{"formula": "rhombohedral graphite (carbon)", "case": "-1.2% equibiaxial strain in (0001)", "xc": "DFT (LDA)", "calculated band gap [eV]": 0.00, "measured": "unstrained C (diamond, Fd-3m): band gap = 5.4 eV (0 K)"}
{"formula": "cubic Ga4As3Bi", "sg": "P-43m", "xc": "GFN1-xTB (tight binding)", "volume [Å³/atom]": 27.3}